## silanol-terminated SiO$_{2}$ (α-cristobalite, (101) face) with 4.9 single ≡Si–OH sites per nm², surface O atom (bonded to Si, and to Al of the adsorbate; 0.3 Å below the adsorbate-free surface's top heavy atom) beside the adsorbed product of the step O-AlMe2* + H → O-AlMe(CH2)* + H2 (earlier: AlMe3 monomer binds at O-H and loses Me as CH4), coverage 0.61 per nm²
r2SCAN on r2SCAN+rVV10 geometries results
remark: the product may have lower forms
Bader atomic charge q(O) in the electronic ground state: -1.63 e
O Bader charge (core-hole state, incl. hole charge): -0.90 e

## a 5-layer stack of MoS2 in AbA BaB AcA CaC AcA stacking, sites lettered from the bottom, anions in capitals
optB86b-vdW results
remark: not checked against measurements
valence band edge referenced to the upper vacuum level: -5.532 eV
E$_{CBM}$ w.r.t. the vacuum above the top surface: -4.562 eV

## gas-phase fragmentation pathway [TiBr]⁺ → [Br]⁺ + Ti
ωB97M-V//ωB97X-D3(BJ) results
remark: not checked against measurements; includes a large, rough spin-orbit shift; a ground state's spin is unsure
D(0 K): 8.42 eV

## rupture of the silicon–silicon bond in a SiH(SiH$_{3}$)$_{2}$-SiH$_{3}$ cluster representing silicon by HF together with acetic acid in aqueous medium, 3 further explicit waters, etchant at 1 mol/L, its parts already together, associative path
ωB97M-V/SMD//B3LYP-D4 results
remark: this method missed its lab check
ΔG$_{RC}$ relative to isolated reactants (T = 25 °C): 35.8 kJ/mol
ΔG$_{TS1}$ vs. isolated reactants (Si–F bond making plus 3 H transfers, T = 25 °C): 98.4 kJ/mol
ΔG$_{IM}$ relative to the sum of the isolated reactants (adduct intermediate, T = 25 °C): 85.5 kJ/mol
TS2 free energy referenced to the infinitely separated reactants (Si–Si bond rupture and H transfer, 25 °C): 124.5 kJ/mol
free energy of the product complex with respect to the isolated reactants at 25 °C: -44.5 kJ/mol

## rupture of the Si–O bond of Si(OSiH$_{3}$)$_{2}$(OH)-OSiH$_{3}$ (a molecular model of SiO$_{2}$) by H$_{2}$PO$_{4}$⁻-assisted water attack in aqueous medium, 3 further explicit waters, etchant at 1 mol/L, associative path
ωB97M-V/SMD//B3LYP-D4 results
remark: this method missed its lab check
E$_{el}$(INT3, adduct) − E$_{el}$(separated reactants): -14.7 kJ/mol
E$_{el}$(TS4, Si–O cleavage) − E$_{el}$(separated reactants): -8.8 kJ/mol
ΔE$_{elec}$ of the product complex vs. separated reactants: -36.0 kJ/mol

## 4H-SiC, H at an interstitial site, net spin 1 μB at charge 0 and 0 μB at charge -1, in a metastable form at charge -1
r²SCAN results
remark: one charge is never the lowest (negative U); such values missed their lab check
PL FWHM (0 K, electron capture, initial charge 0): 0.48 eV

## NbPt$_{3}$ (No. 11), r2SCAN structure, axes a < b < c
r2SCAN + Boltzmann transport with a constant mean free path results
remark: not checked against measurements
three-axis average of the transverse orbital MR at a field-mean free path product of 100 T nm: 1.7 %
three-axis average of the transverse orbital MR at a field-mean free path product of 1000 T nm: 54 %
three-axis-averaged longitudinal orbital magnetoresistance at Bλ = 100 T·nm: 0.78 %
three-axis-averaged longitudinal orbital magnetoresistance at Bλ = 1000 T·nm: 18 %

## CH$_{3}$CHCHC adsorbed on the Si-terminated Mo$_{3}$Si(110) surface
RPBE//rev-vdW-DF2 results
remark: the same calculation in rev-vdW-DF2 missed its lab check
formation energy relative to CH$_{4}$(g) and H$_{2}$(g): 4.75 eV